{"formula": "Mg3Au2Zn4", "sg": "C2/m", "xc": "r2SCAN", "density of states within about 0.2 eV of the Fermi level [states/eV per atom]": 0.311}
{"formula": "ScTiGe4", "sg": "Amm2", "case": "(010) face, 9.3 Å film", "xc": "HSE06", "density of states within about 0.2 eV of the Fermi level [states/eV per atom]": 0.439}
{"formula": "Mg4NiAu2", "sg": "R-3m", "case": "(10-10) face, 6.4 Å film", "xc": "vdW-DF-cx", "density of states within about 0.2 eV of the Fermi level [states/eV per atom]": 0.436}
{"formula": "Ba2Cd", "sg": "I4/mmm", "case": "(110) face, 11.9 Å film", "xc": "r2SCAN", "density of states within about 0.2 eV of the Fermi level [states/eV per atom]": 1.032}
{"formula": "Au6CuIn2", "sg": "P42/mnm", "case": "(001) surface, 8.0 Å film", "xc": "HSE06", "density of states within about 0.2 eV of the Fermi level [states/eV per atom]": 0.323}
{"formula": "V3Si2", "sg": "P4/mbm", "xc": "optB86b-vdW", "density of states within about 0.2 eV of the Fermi level [states/eV per atom]": 0.890}
{"formula": "AgCu", "sg": "P4/nmm", "case": "(100) face, 8.5 Å film", "xc": "PBEsol", "density of states within about 0.2 eV of the Fermi level [states/eV per atom]": 0.309}
{"formula": "YCuIn", "sg": "P-62m", "xc": "r2SCAN", "remark": "doubtful", "density of states within about 0.2 eV of the Fermi level [states/eV per atom]": 0.413}
{"formula": "PdNiCu4", "case": "(110)-oriented film, about 9 Å thick", "xc": "PBEsol", "density of states within about 0.2 eV of the Fermi level [states/eV per atom]": 0.541}
{"formula": "Ta3Mo2Fe", "sg": "P4/mmm", "case": "(110) surface, 8.9 Å film", "xc": "TM", "density of states within about 0.2 eV of the Fermi level [states/eV per atom]": 0.841, "spin polarisation near the Fermi level [%]": 4.87, "largest spin moment on one atom [μB]": 1.117}
{"formula": "Zr3Fe2Ir", "sg": "P4/mmm", "case": "(110) face, 9.0 Å film", "xc": "SOGGA", "density of states within about 0.2 eV of the Fermi level [states/eV per atom]": 1.033, "spin polarisation near the Fermi level [%]": -37.02, "largest spin moment on one atom [μB]": 1.746}
{"formula": "InGa3N2As2", "sg": "Cm", "xc": "PBEsol", "density of states within about 0.2 eV of the Fermi level [states/eV per atom]": 0.207}